First-principles data

When PtPbBiO$_6$ (P312, #149) ((0001) in-plane biaxial strain of +2.4%) is calculated with GGA-PBEsol, the density of states within about 0.2 eV of the Fermi level is 0.395 states/eV per atom, the energy relative to the unstrained cell is 10.21 meV/atom and the mean in-plane stress, positive in tension is 4.832 GPa.
We ran GGA-PBEsol on ErZnAsO (R-3m) (on the lattice of LaZnAsO) (remark: doubtful) and found that its density of states within about 0.2 eV of the Fermi level is 1.828 states/eV per atom.
We ran MS1 on Ti$_3$S (R$\bar{3}$c, #167) and found that its density of states within about 0.2 eV of the Fermi level is 0.938 states/eV per atom.
We ran r²SCAN on In$_2$AgZn (Pm, #6) and found that its density of states within about 0.2 eV of the Fermi level is 0.304 states/eV per atom, its shear modulus (Hill average) is 17.10 GPa, its Young's modulus (Hill average) is 46.64 GPa, its Drude plasma energy (mean over directions) is 8.305 eV, its resistivity times mean free path, ρλ (mean over directions) is 9.780 10⁻¹⁶ Ω m² and its Poisson's ratio (Hill average) is 0.364.